Calculated properties

Task: estimate the PBEsol result for SnCa₂Te₃ in P3̄m1, no. 164.
Answer: lowest zone-center optical phonon frequency (negative if imaginary) 60.59 1/cm

Q: What does PET-OMat-S (machine-learned potential) give for Mg₂PH in R3̄m, no. 166 (remark: doubtful: it relaxed to a cell whose proportions differ from the given one's by over 8%)?
A: The lowest zone-center optical phonon frequency (negative if imaginary) is -280.7 1/cm.

Task: estimate the PBEsol result for AgNi₃N in Pm3̄m, no. 221 (biaxially strained by -1.5% in the (001) plane).
Answer: lowest zone-center optical phonon frequency (negative if imaginary) 145.9 1/cm

Q: What does r²SCAN give for D022 Pd₃Ta (biaxially strained by +3% in the (001) plane)?
A: The lowest zone-center optical phonon frequency (negative if imaginary) is 107.9 1/cm.